First-principles data

formula, symmetry, theory, absorption of a small sphere in water (400 to 700 nm) [μm²/μm³], absorption of a small sphere in water (700 to 1350 nm) [μm²/μm³]
Sr2YbS3, P-3m1, r2SCAN+rVV10, 3.1, 4.3
tetragonal PtZn8, "I4/mmm, tetragonal", r²SCAN, 12, 2.0
monoclinic Ti4V2Al3C3, "C2/c, monoclinic", r²SCAN, 13, 5.7
rhombohedral LaPt4ZnAl2, "R-3m, rhombohedral", r²SCAN, 21, 3.6
Nb12IrAl3, Pmmm, r²SCAN, 11, 3.4
rhombohedral plutonium monosulphide, "R-3m, rhombohedral", r²SCAN, 27, 5.1
ScPd9Sb2, P4/mmm, r²SCAN, 13, 3.9
hexagonal BaNi, "P63/mmc, hexagonal", r2SCAN+rVV10, 19, 8.5
tetragonal ScTiZn2, "P4/mmm, tetragonal", r²SCAN, 16, 5.4
MoCoB, Pnma, r²SCAN, 9.9, 2.7
rhombohedral CaNi2RuGa4, "R-3m, rhombohedral", r²SCAN, 21, 5.0
cubic YMgAgCd, "F-43m, cubic", r²SCAN, 21, 6.2
tetragonal Hf3Rh2C2, "I4/mmm, tetragonal", r²SCAN, 13, 6.7
orthorhombic SrAu2Al, "Pnma, orthorhombic", r²SCAN, 22, 4.5
monoclinic NiRhO4, "P2/m, monoclinic", r2SCAN+U, 25, 7.8
cubic Cu6InO8, "Fm-3m, cubic", r²SCAN, 16, 10
tetragonal TiTa2Mo, "P4/mmm, tetragonal", r²SCAN, 13, 5.1
monoclinic PdGeSb, "P21/c, monoclinic", r²SCAN, 8.9, 2.9
cubic Ag2ZrIn, "Fm-3m, cubic", r²SCAN, 14, 6.5
monoclinic Ba3Zn4Ga2, "C2/m, monoclinic", r²SCAN, 28, 6.5
TmPd2Ge, Pnma, r²SCAN, 16, 4.9
monoclinic La4Sb2N2S, "C2/m, monoclinic", r2SCAN+rVV10, 5.9, 1.8
trigonal YbZn2P2, "P-3m1, trigonal", r²SCAN, 5.1, 3.5
tetragonal LaSc2Pd, "P4/mmm, tetragonal", r²SCAN, 19, 4.7